Cs2KRh(CN)6 in P2_1/c was studied in r²SCAN, where its frequency of the most intense IR-active phonon equals 2175 cm^-1, its intensity of the strongest IR band equals 337 km/mol, its summed IR intensity ΣI_IR equals 1774 km/mol and its highest infrared-active longitudinal optical mode frequency equals 2182 cm^-1.